DFT results

When a Zn atom (bonded to 4 O; 2.55 Å from the defect) at an O vacancy (charge +2; the missing O was bonded to 2 In and 2 Zn; nearest metals Zn at 2.2 Å, In at 2.3 Å, In at 2.4 Å, Zn at 2.5 Å and Zn at 3.4 Å) in InGaZnO4 in the amorphous phase is calculated with LAK on r2SCAN geometries (remark: such values missed their lab check; a learned potential made the glass), the electric quadrupole interaction constant C_Q(⁶⁷Zn) is 28.4 MHz.
When a Zn atom (bonded to 5 O; 2.26 Å from the defect) at interstitial H (charge +1; as a hydroxyl; nearest metals Zn at 2.3 Å, Zn at 2.4 Å, Zn at 2.4 Å, In at 2.5 Å and Ga at 3.0 Å) in In-Ga-Zn oxide (amorphous, 4:2:3 metal atomic ratio) is calculated with HSE06 on r2SCAN geometries (remark: such values missed their lab check; a learned potential made the glass), the electric quadrupole interaction constant C_Q(⁶⁷Zn) is 9.9 MHz.
When a Zn atom (bonded to 4 O; 3.96 Å from the defect) at an O vacancy (charge 0; the missing O was bonded to 1 In, 1 Ga and 1 Zn; nearest metals Zn at 1.5 Å, Ga at 1.7 Å, In at 2.1 Å, Ga at 2.9 Å and Zn at 3.5 Å) in In-Ga-Zn oxide (amorphous, 2:1:1 metal atomic ratio) is calculated with LAK on r2SCAN geometries (remark: such values missed their lab check; a learned potential made the glass), the electric quadrupole interaction constant C_Q(⁶⁷Zn) is -22.9 MHz.
We ran HSE06 on r2SCAN geometries on a Zn atom (bonded to 5 O at 1.93 to 2.41 Å) in amorphous In-Zn oxide (In:Zn = 1:1) (defect-free, quenched sample 1) (remark: such values missed their lab check; a learned potential made the glass) and found that its electric quadrupole interaction constant C_Q(⁶⁷Zn) is 22.4 MHz.
We ran r2SCAN with semicore states on a Zn atom (bonded to 4 O at 1.88 to 2.06 Å) in In-Ga-Zn oxide (amorphous, 1:3:2 metal atomic ratio) (quenched, defect-free, sample ID 2) (remark: such values missed their lab check; a learned potential made the glass) and found that its electric quadrupole interaction constant C_Q(⁶⁷Zn) is -27.8 MHz.
When a Zn atom (neighbours O at 1.95, 1.96 and 2.06 Å; H at 1.69 Å; nearest metal Zn at 2.74 Å; 1.69 Å from the defect) at an O vacancy holding one H (charge +1; as H on metal; the missing O was bonded to 2 In and 2 Zn; nearest metals Zn at 2.2 Å, In at 2.2 Å, Zn at 2.6 Å, Zn at 2.6 Å and In at 2.7 Å) in In-Ga-Zn oxide (amorphous, 5:1:6 metal atomic ratio) is calculated with LAK on r2SCAN geometries (remark: such values missed their lab check; a learned potential made the glass; the sign means little, as η is near 1), the electric quadrupole interaction constant C_Q(⁶⁷Zn) is 12.8 MHz and the η_Q is 0.85.
When a Zn atom (bonded to 4 O; 2.45 Å from the defect) at an O vacancy holding one H (charge -1; as H on metal; the missing O was bonded to 1 In and 3 Zn; nearest metals Zn at 1.5 Å, Zn at 1.7 Å, Zn at 1.8 Å, Zn at 2.6 Å and Zn at 2.9 Å) in amorphous indium-zinc oxide (1:3 In:Zn) is calculated with LAK on r2SCAN geometries (remark: such values missed their lab check; a learned potential made the glass; metals trap two of the electrons, and in HSE06 such forms are almost never as stable as charge +1), the electric quadrupole interaction constant C_Q(⁶⁷Zn) is 10.6 MHz.
We ran r2SCAN with semicore states on a Zn atom (bonded to 3 O at 1.82 to 1.94 Å) in In-Ga-Zn oxide (amorphous, 4:1:1 metal atomic ratio) (quenched, defect-free, sample ID 2) (remark: such values missed their lab check; a learned potential made the glass) and found that its electric quadrupole interaction constant C_Q(⁶⁷Zn) is 58.1 MHz.
When a Zn atom (bonded to 4 O at 1.95 to 2.04 Å) in amorphous In-Zn oxide (In:Zn = 2:1) (defect-free, quenched sample 1) is calculated with LAK on r2SCAN geometries (remark: such values missed their lab check; a learned potential made the glass; the sign means little, as η is near 1), the electric quadrupole interaction constant C_Q(⁶⁷Zn) is -14.5 MHz.
When a Zn atom (bonded to 4 O at 1.84 to 2.02 Å) in amorphous In-Ga-Zn oxide (In:Ga:Zn = 1:1:4) (defect-free, quenched sample 3) is calculated with HSE06 on r2SCAN geometries (remark: such values missed their lab check; a learned potential made the glass), the electric quadrupole interaction constant C_Q(⁶⁷Zn) is 25.9 MHz.
We ran r2SCAN with semicore states on a Zn atom (bonded to 3 O at 1.84 to 1.92 Å) in amorphous In-Zn oxide (In:Zn = 1:2) (defect-free, quenched sample 1) (remark: such values missed their lab check; a learned potential made the glass) and found that its electric quadrupole interaction constant C_Q(⁶⁷Zn) is 59.3 MHz.
We ran HSE06 on r2SCAN geometries on a Zn atom (bonded to 3 O and 1 H; to 4 O without the defect; 1.71 Å from the defect) at an O vacancy holding one H (charge +1; as H on metal; the missing O was bonded to 1 In, 1 Ga and 2 Zn; nearest metals Zn at 2.0 Å, Zn at 2.0 Å, Ga at 2.2 Å, In at 2.9 Å and Zn at 3.1 Å) in In-Ga-Zn oxide (amorphous, 2:1:2 metal atomic ratio) (remark: such values missed their lab check; a learned potential made the glass; includes a lasting rearrangement of the glass) and found that its electric quadrupole interaction constant C_Q(⁶⁷Zn) is -10.8 MHz.